First-principles data

formula  symmetry  system  experimental value  method  remark  result
MgCl₂ (anhydrous magnesium chloride)  P4₂/mnm, #136  Te substitutional on Cl (Te_Cl), doped at 1 in 16, biaxially strained by -1% in the (001) plane  -  GGA-PBEsol  doubtful: it includes the strain energy of another functional's geometry  substitution energy 3.7 eV
C54-titanium disilicide (001)  -  film thickness 6.3 Å  -  GGA-PBE  -  density of states within about 0.2 eV of the Fermi level 0.855 states/eV per atom
NbCo2  Fd-3m  neutral Co vacancy, 24-atom cell, Co-rich  -  GGA-PBEsol  -  formation energy 2.3 eV
CaMgH4  P21/m  (100) surface, 11.5 Å film  -  GGA-PBEsol  doubtful: it includes the strain energy of another functional's geometry  surface energy 0.9 J/m2
WTe2  -  Sb substituting for W in a sheet, 1 in 12  -  LDA  -  substitution energy 3.1 eV
FeNiB2  Pmn21  (010) surface, 10.1 Å film  -  LDA  doubtful  surface energy 3.0 J/m2
rock-salt SnP  Fm-3m  -  a = 5.536 Å (NaCl type), density 5.86 g/cm³ (NaCl type, high-pressure phase quenched to ambient, powder X-ray diffraction)  GGA-PBE  -  lattice constant a 5.589 Å; density 5.695 g/cm³; mean distance to the nearest neighbour 2.795 Å; shortest distance between two atoms 2.795 Å
Cs2AgBiF6  Fm-3m  Pb substituting for Ag, 1 in 4  -  LAK  -  calculated widest gap near the Fermi level 3.167 eV; calculated gap between filled and empty levels 0.000 eV
ordered MoS₀.₅Se₁.₂₅Te₀.₂₅  P3m1, #156  Cl substitutional on Se (Cl_Se) (site 4 of 5), 20% Cl doping  -  PBE+D3(BJ)  doubtful  net spin moment of the cell 0.358 μB; largest spin moment on one atom 0.264 μB
ordered InAs₀.₅Sb₀.₅ (010)  Cm, #8  film thickness 11.4 Å  -  GGA-PBEsol  -  density of states within about 0.2 eV of the Fermi level 0.443 states/eV per atom
alpha-plumbous fluoride  Pnma, #62  -  formation enthalpy -677 kJ/mol (orthorhombic)  rVV10  doubtful: it includes the strain energy of another functional's geometry  formation energy -2.5 eV/atom
ordered Mg₀.₇₅Hg₀.₂₅S₀.₅Se₀.₅  Pmm2, #25  neutral S-on-Se antisite (S_Se) (next to 2 Hg and 2 Mg), pure-element reservoirs, 32-atom supercell  -  SevenNet-l3i5+D3(BJ) (machine-learned potential)  -  formation energy -0.4 eV